Relaxed structures from a DFT study of SiHCl2 adsorbed on Si-terminated PtSi(011) (axes b < a < c) precovered with 4.4 PF3 per nm²

They can include metastable forms and reference structures, such as a clean host or a free molecule. Learned potentials proposed many of the starting structures, and made any amorphous part.

A slab (Cl2F21HP7Pt48Si49), relaxed in rev-vdW-DF2 with the first 48 atoms held:
128
Lattice="13.2958 0 0 -5.9615 11.8844 0 0 0 25" pbc="T T F"
Si 6.135 1.099 6
Si 12.101 1.52 6
Si 1.321 4.07 6
Si 7.286 4.491 6
Si -3.494 7.041 6
Si 2.472 7.462 6
Si 4.988 10.012 6
Si -2.342 10.433 6
Pt 3.877 0.831 6.859
Pt 8.06 2.352 6.859
Pt -0.938 3.802 6.859
Pt 3.245 5.323 6.859
Pt 7.544 6.773 6.859
Pt -1.569 8.294 6.859
Pt 2.729 9.744 6.859
Pt 6.912 11.265 6.859
Pt 10.164 0.376 7.21
Pt 1.167 1.826 7.21
Pt 5.35 3.347 7.21
Pt 9.648 4.797 7.21
Pt 0.535 6.318 7.21
Pt 4.834 7.768 7.21
Pt -4.279 9.289 7.21
Pt 0.019 10.739 7.21
Si 7.906 0.108 8.069
Si 10.422 2.658 8.069
Si 3.091 3.079 8.069
Si 5.607 5.629 8.069
Si -1.723 6.051 8.069
Si 0.793 8.601 8.069
Si 6.758 9.022 8.069
Si -4.021 11.572 8.069
Si 4.608 0.151 9.099
Si 7.124 2.701 9.099
Si -0.206 3.122 9.099
Si 2.31 5.672 9.099
Si 8.275 6.093 9.099
Si -2.505 8.643 9.099
Si 3.461 9.065 9.099
Si 5.977 11.615 9.099
Pt 0.567 0.984 9.958
Pt 4.866 2.433 9.958
Pt 9.049 3.955 9.958
Pt 0.051 5.405 9.958
Pt 4.234 6.926 9.958
Pt 8.533 8.376 9.958
Pt -0.58 9.897 9.958
Pt 3.719 11.347 9.958
Pt 11.175 1.951 10.23
Pt 1.54 7.9 10.25
Pt -3.285 10.866 10.22
Pt 6.955 0.489 10.256
Pt 2.132 3.465 10.344
Pt 6.318 4.923 10.268
Pt -2.647 6.434 10.293
Pt 5.804 9.38 10.263
Si 2.86 1.295 11.013
Si 1.732 10.206 11.026
Si 8.966 1.619 11.104
Si -1.892 4.26 11.067
Si 6.55 7.22 11.073
Si 7.753 10.553 11.197
Si 4.073 4.637 11.302
Si -0.696 7.6 11.253
Si 5.586 1.659 12.242
Si 9.349 7.562 12.233
Si -0.343 1.24 12.324
Si 8.091 4.129 12.29
Si 3.337 7.073 12.278
Si -1.506 10.062 12.299
Si 4.49 10.521 12.296
Si 1.005 4.326 12.376
Pt 0.943 6.796 12.929
Pt -3.857 9.876 12.944
Pt 0.454 11.336 12.936
Pt 10.582 0.916 13.045
Pt 10.124 5.378 12.98
Pt 5.335 8.299 12.975
Pt 2.546 9.241 13.014
Pt 3.641 0.433 13.06
Pt 5.697 3.941 13.08
Pt 7.391 6.284 13.115
Pt 7.894 1.873 13.201
Pt -1.162 3.341 13.16
Pt 6.758 10.756 13.546
Pt -1.633 7.928 13.679
Si 1.389 0.47 13.77
Pt 3.084 5.077 13.774
Si -0.867 5.565 13.944
Si 3.733 2.674 14.028
Si 9.864 3.101 14.088
Si 7.711 8.513 14.126
Si 0.473 9.252 14.215
Si 2.597 11.511 14.157
Si 5.283 6.205 14.279
Pt 1.339 2.828 14.504
P 6.186 10.724 15.744
P 2.57 5.963 15.814
P -2.27 8.243 15.827
P 4.648 2.114 16.085
F 2.928 7.472 16.079
P 1.574 10.37 16.191
F 6.179 2.281 16.278
Si 9.437 3.709 16.308
F 1.085 6.009 16.338
F 5.492 9.438 16.317
F -2.454 9.723 16.323
F 5.212 11.794 16.338
H 8.265 4.619 16.412
F -3.609 7.635 16.379
F 4.418 0.637 16.513
P 0.852 2.435 16.627
F 7.353 10.842 16.795
F 1.009 11.677 16.901
F -0.591 1.963 17.037
F -1.31 7.728 16.95
F 2.957 10.17 16.962
Cl -2.235 4.761 17.066
F 3.234 5.353 17.101
F 0.815 9.375 17.223
F 1.664 1.294 17.364
F 4.128 2.852 17.354
P 6.532 6.546 17.471
Cl 9.124 2.099 17.555
F 1.034 3.559 17.716
F 6.074 5.043 17.771
F 5.333 7.274 18.221
F 7.611 6.659 18.64

A slab (Cl2F21HP7Pt48Si49), relaxed in rev-vdW-DF2 with the first 48 atoms held:
128
Lattice="13.2958 0 0 -5.9615 11.8844 0 0 0 25" pbc="T T F"
Si 6.135 1.099 6
Si 12.101 1.52 6
Si 1.321 4.07 6
Si 7.286 4.491 6
Si -3.494 7.041 6
Si 2.472 7.462 6
Si 4.988 10.012 6
Si -2.342 10.433 6
Pt 3.877 0.831 6.859
Pt 8.06 2.352 6.859
Pt -0.938 3.802 6.859
Pt 3.245 5.323 6.859
Pt 7.544 6.773 6.859
Pt -1.569 8.294 6.859
Pt 2.729 9.744 6.859
Pt 6.912 11.265 6.859
Pt 10.164 0.376 7.21
Pt 1.167 1.826 7.21
Pt 5.35 3.347 7.21
Pt 9.648 4.797 7.21
Pt 0.535 6.318 7.21
Pt 4.834 7.768 7.21
Pt -4.279 9.289 7.21
Pt 0.019 10.739 7.21
Si 7.906 0.108 8.069
Si 10.422 2.658 8.069
Si 3.091 3.079 8.069
Si 5.607 5.629 8.069
Si -1.723 6.051 8.069
Si 0.793 8.601 8.069
Si 6.758 9.022 8.069
Si -4.021 11.572 8.069
Si 4.608 0.151 9.099
Si 7.124 2.701 9.099
Si -0.206 3.122 9.099
Si 2.31 5.672 9.099
Si 8.275 6.093 9.099
Si -2.505 8.643 9.099
Si 3.461 9.065 9.099
Si 5.977 11.615 9.099
Pt 0.567 0.984 9.958
Pt 4.866 2.433 9.958
Pt 9.049 3.955 9.958
Pt 0.051 5.405 9.958
Pt 4.234 6.926 9.958
Pt 8.533 8.376 9.958
Pt -0.58 9.897 9.958
Pt 3.719 11.347 9.958
Pt 6.954 0.49 10.243
Pt 11.171 1.945 10.227
Pt -3.296 10.859 10.242
Pt 6.32 4.926 10.286
Pt -2.649 6.418 10.277
Pt 1.538 7.893 10.251
Pt 5.788 9.395 10.252
Pt 2.146 3.476 10.36
Si 2.86 1.296 11.038
Si 6.561 7.235 11.028
Si 1.731 10.202 11.02
Si 8.961 1.622 11.091
Si -1.867 4.246 11.08
Si -0.699 7.588 11.229
Si 7.736 10.541 11.232
Si 4.078 4.647 11.318
Si 5.576 1.67 12.241
Si -0.333 1.23 12.29
Si 8.108 4.09 12.283
Si 3.319 7.054 12.295
Si 9.304 7.549 12.253
Si -1.574 10.086 12.293
Si 4.464 10.527 12.27
Si 1.084 4.302 12.438
Pt 0.957 6.773 12.939
Pt 5.303 8.327 12.905
Pt 0.412 11.336 12.88
Pt 10.614 0.901 13.019
Pt 10.138 5.36 12.955
Pt 7.379 6.254 13.035
Pt 2.517 9.245 13.021
Pt -3.922 9.848 12.988
Pt 3.618 0.454 13.119
Pt 5.7 3.931 13.09
Pt 7.921 1.842 13.197
Pt -1.101 3.326 13.185
Pt -1.664 7.91 13.587
Pt 6.722 10.786 13.639
Si 1.351 0.445 13.762
Pt 3.167 5.117 13.9
Si -0.87 5.563 13.924
Si 3.839 2.68 14.084
Si 9.9 3.079 14.081
Si 7.448 8.475 14.147
Si 0.419 9.221 14.172
Si 2.508 11.465 14.168
Si 5.342 6.287 14.308
Pt 1.451 2.8 14.519
P -2.339 8.235 15.727
P 6.033 11.26 15.726
P 2.587 5.978 15.885
F 6.473 1.865 16.028
F 2.659 7.533 15.996
F 11.787 0.882 16.114
P 5.02 2.418 16.077
F -3.572 7.423 16.242
P 6.415 7.459 16.211
F -2.77 9.668 16.194
P 1.172 10.521 16.157
Si 9.541 3.751 16.304
F 4.68 10.684 16.275
H 8.368 4.646 16.435
F 1.134 5.766 16.461
F -0.281 11.11 16.495
P 1.261 2.377 16.691
F 5.252 3.721 16.895
Cl -2.09 4.829 16.942
F -1.324 7.913 16.879
F 5.119 8.048 16.928
F 6.961 10.868 16.926
F 6.665 6.099 17.021
F 1.603 0.93 17.214
F 4.41 1.501 17.18
F 3.386 5.627 17.189
F 7.41 8.258 17.21
F 1.22 9.299 17.184
F 1.913 11.492 17.213
F -0.053 2.618 17.51
Cl 9.304 2.209 17.647
F 2.233 3.184 17.646

A slab (Cl2F21HP7Pt48Si49), relaxed in rev-vdW-DF2 with the first 48 atoms held:
128
Lattice="13.2958 0 0 -5.9615 11.8844 0 0 0 25" pbc="T T F"
Si 6.135 1.099 6
Si 12.101 1.52 6
Si 1.321 4.07 6
Si 7.286 4.491 6
Si -3.494 7.041 6
Si 2.472 7.462 6
Si 4.988 10.012 6
Si -2.342 10.433 6
Pt 3.877 0.831 6.859
Pt 8.06 2.352 6.859
Pt -0.938 3.802 6.859
Pt 3.245 5.323 6.859
Pt 7.544 6.773 6.859
Pt -1.569 8.294 6.859
Pt 2.729 9.744 6.859
Pt 6.912 11.265 6.859
Pt 10.164 0.376 7.21
Pt 1.167 1.826 7.21
Pt 5.35 3.347 7.21
Pt 9.648 4.797 7.21
Pt 0.535 6.318 7.21
Pt 4.834 7.768 7.21
Pt -4.279 9.289 7.21
Pt 0.019 10.739 7.21
Si 7.906 0.108 8.069
Si 10.422 2.658 8.069
Si 3.091 3.079 8.069
Si 5.607 5.629 8.069
Si -1.723 6.051 8.069
Si 0.793 8.601 8.069
Si 6.758 9.022 8.069
Si -4.021 11.572 8.069
Si 4.608 0.151 9.099
Si 7.124 2.701 9.099
Si -0.206 3.122 9.099
Si 2.31 5.672 9.099
Si 8.275 6.093 9.099
Si -2.505 8.643 9.099
Si 3.461 9.065 9.099
Si 5.977 11.615 9.099
Pt 0.567 0.984 9.958
Pt 4.866 2.433 9.958
Pt 9.049 3.955 9.958
Pt 0.051 5.405 9.958
Pt 4.234 6.926 9.958
Pt 8.533 8.376 9.958
Pt -0.58 9.897 9.958
Pt 3.719 11.347 9.958
Pt 6.965 0.498 10.243
Pt 11.186 1.936 10.246
Pt 2.148 3.489 10.283
Pt 6.325 4.927 10.289
Pt -2.656 6.428 10.289
Pt 1.526 7.9 10.259
Pt 5.811 9.427 10.277
Pt -3.3 10.869 10.287
Si 2.873 1.311 11.012
Si 6.556 7.246 11.021
Si 1.75 10.201 11.035
Si 8.964 1.624 11.108
Si -1.929 4.253 11.071
Si 4.114 4.607 11.307
Si -0.71 7.6 11.25
Si 7.763 10.566 11.281
Si 5.546 1.638 12.249
Si 0.799 4.573 12.232
Si 9.271 7.523 12.249
Si -0.405 1.158 12.313
Si 8.072 4.087 12.287
Si 3.293 7.063 12.297
Si -1.59 10.014 12.284
Si 4.441 10.527 12.278
Pt 0.405 11.3 12.834
Pt 1.607 2.419 12.926
Pt 5.298 8.353 12.908
Pt 3.615 0.32 13.01
Pt 10.552 0.899 13.03
Pt 10.108 5.355 12.976
Pt 7.328 6.244 13.026
Pt 0.926 6.844 12.99
Pt -1.189 3.323 13.141
Pt 2.519 9.248 13.066
Pt -3.933 9.768 13.065
Pt 7.87 1.833 13.201
Pt 5.705 3.851 13.153
Pt -1.685 7.883 13.629
Pt 6.811 10.899 13.642
Pt 3.145 4.95 13.682
Si 9.84 3.087 14.085
Si -0.892 5.529 14.074
Si 3.768 2.506 14.191
Si 7.416 8.459 14.156
Si 0.402 9.235 14.19
Si 2.485 11.486 14.194
Si 1.586 0.298 14.262
Si 5.26 6.233 14.253
P 2.464 5.386 15.802
P -2.404 7.959 15.783
P 6.179 11.36 15.765
P 1.073 10.597 16.123
F 11.992 0.981 16.162
P 2.65 1.426 16.208
F 1.964 6.824 16.184
F 9.655 7.067 16.157
P 6.26 7.399 16.197
F 4.835 10.791 16.326
Si 9.535 3.478 16.386
F 1.294 4.545 16.425
F -2.867 9.307 16.422
F 6.49 0.159 16.491
H 8.466 4.454 16.694
F 3.473 0.201 16.782
F 3.527 5.229 16.943
F -1.414 7.47 16.891
F 4.909 7.934 16.86
F 7.135 10.909 16.918
F 6.532 6.037 16.996
F 1.341 1.387 17.136
F -0.028 9.872 17.069
F 3.321 2.525 17.203
F 6.104 3.158 17.186
Cl -1.988 4.227 17.154
F 7.19 8.231 17.227
F 2.237 10.339 17.172
Cl 9.134 1.698 17.341
P 5.756 3.348 18.738
F 5.841 1.814 19.154
F 7.216 3.777 19.221

A slab (F21P7Pt48Si48), relaxed in rev-vdW-DF2 with the first 48 atoms held:
124
Lattice="13.2958 0 0 -5.9615 11.8844 0 0 0 25" pbc="T T F"
Si 6.135 1.099 6
Si 12.101 1.52 6
Si 1.321 4.07 6
Si 7.286 4.491 6
Si -3.494 7.041 6
Si 2.472 7.462 6
Si 4.988 10.012 6
Si -2.342 10.433 6
Pt 3.877 0.831 6.859
Pt 8.06 2.352 6.859
Pt -0.938 3.802 6.859
Pt 3.245 5.323 6.859
Pt 7.544 6.773 6.859
Pt -1.569 8.294 6.859
Pt 2.729 9.744 6.859
Pt 6.912 11.265 6.859
Pt 10.164 0.376 7.21
Pt 1.167 1.826 7.21
Pt 5.35 3.347 7.21
Pt 9.648 4.797 7.21
Pt 0.535 6.318 7.21
Pt 4.834 7.768 7.21
Pt -4.279 9.289 7.21
Pt 0.019 10.739 7.21
Si 7.906 0.108 8.069
Si 10.422 2.658 8.069
Si 3.091 3.079 8.069
Si 5.607 5.629 8.069
Si -1.723 6.051 8.069
Si 0.793 8.601 8.069
Si 6.758 9.022 8.069
Si -4.021 11.572 8.069
Si 4.608 0.151 9.099
Si 7.124 2.701 9.099
Si -0.206 3.122 9.099
Si 2.31 5.672 9.099
Si 8.275 6.093 9.099
Si -2.505 8.643 9.099
Si 3.461 9.065 9.099
Si 5.977 11.615 9.099
Pt 0.567 0.984 9.958
Pt 4.866 2.433 9.958
Pt 9.049 3.955 9.958
Pt 0.051 5.405 9.958
Pt 4.234 6.926 9.958
Pt 8.533 8.376 9.958
Pt -0.58 9.897 9.958
Pt 3.719 11.347 9.958
Pt 6.951 0.492 10.239
Pt 11.171 1.949 10.228
Pt 1.543 7.899 10.244
Pt -3.296 10.859 10.235
Pt 6.321 4.923 10.284
Pt -2.646 6.423 10.279
Pt 5.793 9.397 10.252
Pt 2.153 3.474 10.359
Si 2.86 1.29 11.037
Si 6.561 7.237 11.01
Si 1.731 10.204 11.021
Si 8.963 1.619 11.11
Si -1.888 4.252 11.088
Si -0.694 7.587 11.238
Si 7.744 10.545 11.242
Si 4.078 4.65 11.322
Si 5.579 1.656 12.248
Si -0.326 1.223 12.315
Si 8.12 4.087 12.263
Si 3.329 7.058 12.293
Si 9.341 7.543 12.26
Si -1.556 10.06 12.314
Si 4.48 10.502 12.258
Si 1.065 4.317 12.406
Pt 0.962 6.757 12.914
Pt 5.328 8.315 12.911
Pt 0.421 11.329 12.879
Pt 10.601 0.881 12.998
Pt 10.152 5.355 12.984
Pt 7.393 6.237 12.989
Pt 2.518 9.236 13.021
Pt -3.905 9.839 12.99
Pt 3.619 0.436 13.108
Pt 5.686 3.918 13.077
Pt 7.921 1.859 13.214
Pt -1.157 3.309 13.172
Pt -1.625 7.887 13.614
Pt 6.735 10.792 13.634
Si 1.372 0.49 13.81
Pt 3.185 5.163 13.924
Si 3.761 2.689 14.046
Si -0.813 5.522 14.001
Si 9.849 3.097 14.131
Si 7.51 8.462 14.11
Si 2.546 11.466 14.131
Si 0.441 9.237 14.214
Si 5.38 6.266 14.294
Pt 1.377 2.895 14.49
P -2.24 8.013 15.792
P 6.017 11.055 15.752
P 2.657 6.069 15.902
F 2.969 7.595 16.038
F 6.286 1.798 16.069
P 4.855 2.399 16.062
P 1.258 10.621 16.148
P 6.675 7.261 16.171
F 4.797 10.193 16.245
F 11.501 0.58 16.261
F -3.239 6.935 16.331
F 1.168 6.082 16.414
F -2.913 9.312 16.35
P 0.879 2.64 16.642
F 7.359 5.871 16.552
F -0.225 11.027 16.624
F 5.11 3.685 16.902
F -1.115 7.846 16.876
F 7.016 10.729 16.913
F 4.146 1.503 17.127
F 7.664 8.106 17.14
F 1.944 11.736 17.106
F -0.543 3.07 17.161
F 3.325 5.579 17.231
F 1.572 9.447 17.174
F 0.962 1.217 17.315
F 5.494 7.364 17.25
F 1.742 3.414 17.716
